First-principles data

NiTi2S4 (C2/m) by r²SCAN => Ni 3d projected DOS at the Fermi level (states/eV per Ni atom) 0.40, Ti 3d projected DOS at the Fermi level (states/eV per Ti atom) 0.71, S 3p projected DOS at the Fermi level (states/eV per S atom) 0.074